DFT results

bare NiAl(110), surface Al atom (bonded to 6 Ni and 2 Al, and to 2 O of the adsorbate; 0.3 Å above the adsorbate-free surface's top heavy atom) beside reacted O3 (split into 3 × O (on Al and Ni)), coverage 1.08 per nm²
functional: r2SCAN+rVV10
remark: other products may be lower
d_min(Al–Ni): 2.50 Å
length of the longest aluminum–nickel bond: 2.83 Å
smallest bond length d(Al–Al): 2.86 Å
d_max(Al–Al): 2.90 Å
shortest surface–adsorbate Al–O distance: 1.77 Å
largest Al(surface)–O(adsorbate) bond distance: 1.78 Å